Computed values

Q: What does TM give for Ta7Mo [I4/mmm, No. 139] (+1.5% equibiaxial strain in (001))?
A: The density of states within about 0.2 eV of the Fermi level is 1.186 states/eV per atom and the mean in-plane stress, positive in tension is 3.557 GPa.